First-principles data

- (101)-oriented alpha-cristobalite SiO$_{2}$ with 4.9 Q3 Si-OH surface sites per nm², band of the bend of OH bonded to Si (mixed with the Si-O stretch of OH bonded to Si; motion of the slab's own bonds; 5 modes per cell) at the reacting site after the step O-MoOCl3* + NH3 → O-MoOCl2(NH2)* + HCl (earlier: MoOCl4 binds at O-H and loses Cl as HCl), 1.6 nm² cell: r2SCAN+rVV10 (remark: such values missed their lab check in r2SCAN+rVV10; the product may have lower forms) intensity-weighted centroid of the harmonic frequencies 980 1/cm
- hydroxyl-covered monoclinic HfO$_{2}$(001) with 7.6 bridged OH groups per nm², band of the antisymmetric Hf-O stretch of OH bonded to two Hf (3 modes per cell) at the reacting site after the step O-H* + HfCl4 → O-HfCl3* + HCl, 1.1 nm² cell: rev-vdW-DF2 (remark: such values missed their lab check in r2SCAN+rVV10; the product may have lower forms; less sure, as it couples to atoms that were held) intensity-weighted centroid of the harmonic frequencies 542 1/cm